Formula, System, Method, Remark, Position of the vertical -1 → 0 level above the top of the valence band of Si₀.₇₅Ge₀.₂₅ [eV], Energy gained by relaxing the defect in charge state 0 from the geometry of charge state -1 [eV], Mass-weighted displacement ΔQ between charge states 0 and -1 [amu^½ Å]
W on Si's site near the interface of pseudomorphic Si0.75Ge0.25 on Si(001), "2.1 Å into the Si₀.₇₅Ge₀.₂₅ from interface 1, site bonded to 4 Si", HSE, one site in one model, 0.75, 0.05, 0.6